Computed values

VRuRhZn in F-43m, #216, titanium-for-vanadium substitution, 1 in 8; DFT-PBEsol; substitution energy: -1.04 eV
MgTl2SiTe2Se2 in C2, #5; DFT-HSE06; V/N: 30.4 Å³/atom
LaY2Sc2, (101) film, about 12 Å thick (on the ordered crystal's own axes), with Lu for the outermost Sc; DFT-r2SCAN; density of states within about 0.2 eV of the Fermi energy: 1.447 states/eV per atom
PdAuAgIn in P42/mmc, neutral Au-on-In antisite, 32-atom cell; BEEF-vdW; density of states within about 0.4 eV of the Fermi energy: 0.340 states/eV per atom
SnGe2Si3N8 in R-3m, #166, phosphorus-for-nitrogen substitution (next to 1 Ge and 3 Si), 1 in 16; DFT-r2SCAN; substitution energy: 3.16 eV
Pb2CdS2Se in I4/mmm, #139, aluminum-for-lead substitution, 1 in 10; DFT-PBEsol; density of states within about 0.4 eV of the Fermi energy: 0.172 states/eV per atom
SrCa5Se6 in C2/m, (010) surface, 6.3 Å film; DFT-HSE06; IP: 4.51 eV
Al5P2Sb3 in I-4m2, #119; DFT-PBEsol; elastic constant C13: 48.48 GPa; elastic constant C33: 93.78 GPa; elastic constant C44: 42.33 GPa; Poisson's ratio νH in the Hill approximation: 0.276; empirical-model Hv: 5.114 GPa; polycrystalline longitudinal sound velocity: 5.455 km s⁻¹